Computed values

According to evGW@r2SCAN, tetragonal CdAgNaGeSe4 (I-4, no. 82) (uniaxial strain ∥ [100]: +1%, transverse dimensions constant) has a computed band gap of 2.18 eV.

According to TASK, monoclinic Au2LiNaF8 (C2/m, no. 12) (+3.6% biaxial strain in (001), no Poisson relaxation) has a computed band gap of 3.06 eV.

According to vdW-DF-cx, Ba2MoCuN (P4/mmm) has a volume of 25.4 Å^3/atom.

At the DFT (r2SCAN) level, orthorhombic lanthanum scandate (+1.6% biaxial strain in (001), no Poisson relaxation) shows a strain energy of 7.557 meV per atom and an average of the two in-plane principal stresses (tension taken as positive) of 5.481 GPa.

At the hybrid DFT (HSE06) level, tetragonal PdNa2H4 (I4/mmm, no. 139) shows a volume of 13.2 Å^3/atom.

According to DFT (LDA), tetragonal Al3NiCoRu (P4mm, no. 99) has a density of states within about 0.2 eV of the Fermi energy of 0.397 states/eV per atom.

According to DFT (r2SCAN), L12 InPt3 (uniaxial strain ∥ [111]: +2.25%, transverse dimensions constant) has a min. optical phonon freq. at Γ (imag. as negative) of 88.04 1/cm.

At the HLE17 level, cubic BaAsO3 (Fm-3m, no. 225) (remark: doubtful) shows a harmonic mean of the directional hole effective masses of 0.769 m₀.